First-principles data

With r2SCAN+rVV10, we obtain for the neutral point defect V_Te in Cd3BeTe4 (space group P-43m, cubic) a total magnetic moment difference (cell with one vacancy minus perfect cell) of 0.00 μ_B.
With DFT-r2SCAN, we obtain for the neutral point defect V_O in BaTa4O6 (space group P4/mmm, tetragonal) a total magnetic moment difference (cell with one vacancy minus perfect cell) of 0.00 μ_B.
Calculations on a neutral O vacancy in Co2SiO4 (space group Imma) with DFT-r2SCAN yield a total magnetic moment difference (cell with one vacancy minus perfect cell) of 0.00 μ_B.
Calculations on the neutral point defect V_Ag in Ag2Al2SeS3 (space group C2, monoclinic) with r2SCAN+rVV10 yield a total magnetic moment difference (cell with one vacancy minus perfect cell) of 0.00 μ_B.
With DFT-r2SCAN, we obtain for the neutral point defect V_N in Y3Si6N11 (space group P4bm, tetragonal) a total magnetic moment difference (cell with one vacancy minus perfect cell) of 1 μ_B.
With DFT-r2SCAN, we obtain for the neutral point defect V_N in Hf4ZrN5 (space group I4/m, tetragonal) a total magnetic moment difference (cell with one vacancy minus perfect cell) of 0.00 μ_B.
Calculations on the neutral point defect V_Cu in Zr4PtCu (space group I422, tetragonal) with DFT-r2SCAN yield a total magnetic moment difference (cell with one vacancy minus perfect cell) of 0.00 μ_B.
Calculations on the neutral point defect V_Te in Pd8Ge2Te (space group C2/m, monoclinic) with DFT-r2SCAN yield a total magnetic moment difference (cell with one vacancy minus perfect cell) of 0.00 μ_B.
Calculations on the neutral point defect V_S in olivine-type Ca2SnS4 with DFT-r2SCAN yield a total magnetic moment difference (cell with one vacancy minus perfect cell) of 0.00 μ_B.
With DFT-r2SCAN, we obtain for a neutral Al vacancy in LuAuAl (space group P-62m) a total magnetic moment difference (cell with one vacancy minus perfect cell) of 0.00 μ_B.
With DFT-r2SCAN, we obtain for the neutral point defect V_Hf in HfBeSi (space group P63/mmc, hexagonal) a total magnetic moment difference (cell with one vacancy minus perfect cell) of 0.00 μ_B.
Calculations on the neutral point defect V_O in RbNdW2O8 (space group C2/c, monoclinic) with DFT-r2SCAN (remark: 4f moments left out) yield a total magnetic moment difference (cell with one vacancy minus perfect cell) of 0.00 μ_B.
Calculations on a neutral N vacancy in rock-salt ZrN (space group Fm-3m) with DFT-r2SCAN yield a total magnetic moment difference (cell with one vacancy minus perfect cell) of 0.00 μ_B.
Calculations on the neutral point defect V_Ti in half-Heusler TiRhSb (space group F-43m, cubic) with DFT-r2SCAN yield a total magnetic moment difference (cell with one vacancy minus perfect cell) of 2 μ_B.
Calculations on the neutral point defect V_O in orthorhombic lanthanum rhodium oxide with DFT-r2SCAN yield a total magnetic moment difference (cell with one vacancy minus perfect cell) of 0.00 μ_B.
Calculations on a neutral S vacancy in GaGeS (space group P-3m1) with r2SCAN+rVV10 yield a total magnetic moment difference (cell with one vacancy minus perfect cell) of 0.00 μ_B.
With DFT-r2SCAN, we obtain for the neutral point defect V_Pr in PrHI2 (space group R3m, rhombohedral) (remark: 4f moments left out) a total magnetic moment difference (cell with one vacancy minus perfect cell) of 1 μ_B.
Calculations on the neutral point defect V_Se in CuGaSnSe4 (space group I-4, tetragonal) with r2SCAN+rVV10 yield a total magnetic moment difference (cell with one vacancy minus perfect cell) of 0.00 μ_B.
With DFT-r2SCAN, we obtain for the neutral point defect V_O in calcium metaniobate (space group C2/m, monoclinic) a total magnetic moment difference (cell with one vacancy minus perfect cell) of 0.00 μ_B.
With DFT-r2SCAN, we obtain for a neutral Ni vacancy in SrNiIr (space group Imma) a total magnetic moment difference (cell with one vacancy minus perfect cell) of -0.18 μ_B.
Calculations on the neutral point defect V_O in CaTi2SnO6 (space group Amm2, orthorhombic) with DFT-r2SCAN yield a total magnetic moment difference (cell with one vacancy minus perfect cell) of 0.00 μ_B.
With DFT-r2SCAN, we obtain for the neutral point defect V_N in Mg2SnGeN4 (space group Pmn21, orthorhombic) a total magnetic moment difference (cell with one vacancy minus perfect cell) of 1 μ_B.
Calculations on the neutral point defect V_Zn in wurtzite-derived zinc antimony nitride with DFT-r2SCAN yield a total magnetic moment difference (cell with one vacancy minus perfect cell) of 0.00 μ_B.
Calculations on the neutral point defect V_Si in CaMg3Si4O12 (space group C2, monoclinic) with DFT-r2SCAN yield a total magnetic moment difference (cell with one vacancy minus perfect cell) of 0.00 μ_B.